First-principles data

an O vacancy with added F near the interface of amorphous HfO2 on amorphous InGa3Zn2O8, 5.8 Å into the amorphous HfO2 from interface 1
functional: DFT-HSE06
remark: one site in one model; a lower structure may be missing; not checked against measurements
E_bind (> 0 if bound) relative to interstitial F 4.0 Å into amorphous HfO₂, E_F at VBM (a-InGa₃Zn₂O₈): -1.63 eV
binding energy relative to interstitial F 4.0 Å into amorphous HfO₂, bound positive, midgap Fermi level of amorphous InGa₃Zn₂O₈: 1.23 eV
E_b(F) referenced to F interstitial 4.0 Å inside a-HfO₂, bound > 0, E_F = E_C of a-InGa₃Zn₂O₈: 1.41 eV